monoclinic C<sub>5</sub>H<sub>8</sub>O<sub>4</sub> (space group C2/c, No. 15) | r²SCAN+rVV10 | electron occupation of the 2p subshell per carbon atom: 2.5 | occupied C 2p band centre relative to the VBM: -4.17 eV | electron occupation of the 1s subshell per hydrogen atom: 0.6 | occupied H 1s band centre relative to the VBM: -4.51 eV | electron occupation of the 2p subshell per oxygen atom: 4.7 | occupied O 2p band centre relative to the VBM: -3.31 eV
trigonal Cs<sub>3</sub>TlMg<sub>2</sub>Br<sub>8</sub> (space group P-3m1, No. 164) | r²SCAN shifted to the HSE06 gap with spin–orbit coupling | E<sub>onset</sub> (direct absorption, α = 1/μm): 4.65 eV | calculated absorption edge offset above E<sub>g</sub>: 0.22 eV | E<sub>onset</sub> (direct absorption, α = 10/μm): 4.65 eV | direct optical absorption coefficient α at λ = 589 nm: 0.00 per μm | ideal solar cell efficiency η (thickness L = 0.5 μm, direct absorption): 0.0 %
rhombohedral Cu<sub>2</sub>CrTi<sub>3</sub>S<sub>8</sub> (space group R-3m, No. 166) | DFT-r2SCAN | average QTAIM atomic volume of Cu: 13.3 Å³ | average QTAIM atomic volume of Cr: 9.7 Å³ | average QTAIM atomic volume of Ti: 9.0 Å³ | average QTAIM atomic volume of S: 22.9 Å³
Zr2NiSiP (space group P63/mmc) | DFT-r2SCAN | bare intraband plasma frequency ħω_p: 3.66 eV | lowest of the three principal unscreened plasma energies: 3.46 eV | first (lowest) plasmon energy: 17.71 eV | percentage of solar radiation absorbed by an opaque slab: 50 % | luminous transmittance T<sub>lum</sub> for a 10 nm thin film: 30 % | width of the hyperbolic frequency range: 0.00 eV
RuZn (space group P4/nmm) | DFT-r2SCAN | σ<sub>abs</sub>/V for a small spherical nanoparticle in water at λ = 400–700 nm: 5.8 μm²/μm³ | σ<sub>abs</sub>/V for a small spherical nanoparticle in water at λ = 700–1350 nm: 1.9 μm²/μm³
tetragonal Hf<sub>2</sub>NbGe<sub>2</sub> (space group P4/mbm, No. 127) | DFT-r2SCAN | electron occupation of the 4p subshell per germanium atom: 3.0 | band center ε_4p − E<sub>F</sub> of occupied Ge states: -3.45 eV
SrCaZn4 (space group F-43m) | DFT-r2SCAN | ε<sub>1</sub> at 633 nm: -15 | imaginary part of the dielectric constant at a wavelength of 633 nm: 7.8
orthorhombic Sr<sub>2</sub>Pt<sub>2</sub>ZnAl (space group Ibam, No. 72) | DFT-r2SCAN | electron occupation of the 5d subshell per platinum atom: 9.4 | band center ε_5d − E<sub>F</sub> of occupied Pt states: -3.34 eV | electron occupation of the 3d subshell per zinc atom: 10 | band center ε_3d − E<sub>F</sub> of occupied Zn states: -7.39 eV | electron occupation of the 3p subshell per aluminum atom: 2.3 | band center ε_3p − E<sub>F</sub> of occupied Al states: -3.72 eV